With DFT (PBE), we obtain for BaPtTe (F-43m) a density of 8.31 g/cm³, a signed distance to the hull of all other phases (positive above) of 394 meV/atom, an E_coh of 4.10 eV/atom and a DOS(EF) of 0.02 per eV per atom.
Calculations on BaHf2O5 (Cmmm) with DFT (PBE) yield a density of 8.27 g/cm³, a signed distance to the hull of all other phases (positive above) of 83 meV/atom and an E_coh of 7.08 eV/atom.